Task: estimate the r2SCAN result for BaRuNi3O8 in R-3m.
Answer: net magnetic moment 0.45 μB per atom

Task: estimate the revTPSS result for Ag3PO4 in P-43n (+2.25% biaxial strain in the (001) plane).
Answer: median energy of the optical transitions 6.401 eV

Task: estimate the PET-OMat-S (machine-learned potential) result for Nb5Ag3 in Cmm2.
Answer: formation energy 0.11 eV per atom

Task: estimate the vdW-DF2 result for Sr2Rh4NiP3 in P-4m2 (+2% biaxial strain in the (100) plane).
Answer: net magnetic moment 0.03 μB per atom

Task: estimate the r2SCAN result for Hg4Zn4Se7Te in P3m1.
Answer: formation energy -0.48 eV per atom

Task: estimate the r2SCAN+rVV10 result for As2Sb2Te3 in R-3m.
Answer: volume 28.6 Å³ per atom

Task: estimate the LDA result for Tl2SCl4Br2 in I4/mmm (on the lattice of Tl2SeCl4Br2).
Answer: calculated band gap 1.38 eV

Q: What does SevenNet-0 (machine-learned potential) give for PtCu15 in P-6m2?
A: The volume is 12.1 Å³ per atom.

Q: What does mBEEF give for Sn2TiS3Te3 in P3m1 (remark: doubtful)?
A: The density of states within about 0.2 eV of the Fermi level is 0.313 states/eV per atom.

Q: What does r2SCAN give for Ba2Mn3O5 in Immm?
A: The calculated band gap is 0.00 eV.

Q: What does HSE06 give for HfTi3O8 in R-3m (remark: doubtful: it includes the strain energy of another functional's geometry)?
A: The formation energy is -3.11 eV per atom.

Q: What does r2SCAN give for ordered Mg0.5Zn0.5S in P3m1?
A: The mean electron effective mass is 0.22 electron masses.

Task: estimate the PBEsol result for YFe2Ge2 in I4/mmm (remark: doubtful).
Answer: magnetocrystalline anisotropy (positive for an easy axis) -0.061 meV/atom and magnetocrystalline anisotropy per volume (positive for an easy axis) -0.633 MJ/m³

Task: estimate the PBEsol result for PtNi2Cu2Al5 in P4mm.
Answer: density of states within about 0.2 eV of the Fermi level 0.313 states/eV per atom, shear modulus (Hill average) 52.83 GPa, Young's modulus (Hill average) 142.7 GPa, elastic constant C11 196.0 GPa, elastic constant C12 125.8 GPa and elastic constant C13 153.1 GPa

Q: What does r2SCAN give for C8H7PO2 in P21 (remark: doubtful: it includes the strain energy of another functional's geometry)?
A: The formation energy is -0.17 eV per atom.

Task: estimate the PET-OMat-S (machine-learned potential) result for Ba2La2O5 in P21/c (+0.75% biaxial strain in the (001) plane).
Answer: volume 18.9 Å³ per atom

Task: estimate the r2SCAN+D3(BJ) result for Se2S in P21 (-3.6% biaxial strain in the (001) plane) (remark: doubtful: it relaxed to a cell whose proportions differ from the given one's by over 8%).
Answer: hole mass (harmonic mean over directions) 0.804 m_e, energy relative to the unstrained cell 6.207 meV/atom and mean in-plane stress, positive in tension -1.051 GPa

Task: estimate the HSEsol result for Hf3Zr3Ru4Ir2 in P4/mmm.
Answer: calculated band gap 0.00 eV

Q: What does r2SCAN give for W4GeC in P2/c?
A: The calculated band gap is 0.00 eV.

Task: estimate the HSE06 result for Cu2ZnPbTe4 in Aem2 (on the lattice of Cu2ZnGeTe4).
Answer: density of states within about 0.4 eV of the Fermi level 0.254 states/eV per atom

Q: What does r2SCAN give for Ca2Ni3CuSnSi in P3m1 (on the lattice of Ca2Ni3CuSiGe)?
A: The density of states within about 0.2 eV of the Fermi level is 0.496 states/eV per atom, the shear modulus (Hill average) is 41.17 GPa, the Young's modulus (Hill average) is 107.4 GPa, the elastic constant C11 is 213.2 GPa, the elastic constant C12 is 90.45 GPa and the elastic constant C13 is 41.77 GPa.

Task: estimate the HSE06 result for HfZr2Pt2NiAl3 in Cm.
Answer: calculated band gap 0.00 eV

Q: What does LDA give for GeBiTe3 in R-3 (remark: doubtful: it includes the strain energy of another functional's geometry)?
A: The formation energy is -0.10 eV per atom.

Task: estimate the r2SCAN result for NbGeO4 in Cmmm (+2% biaxial strain in the (001) plane).
Answer: volume 10.8 Å³ per atom